When neutral V_Al (site 2 of 2) in InAl2N3 (R3) (24-atom host supercell, chemical potentials taken from the elemental phases) is calculated with r2SCAN+D4, the energy of formation is 9.7 eV.
When HfZrTiNi4AsP3 (Pm) is calculated with BEEF-vdW, the calculated bandgap energy is 0.0 eV.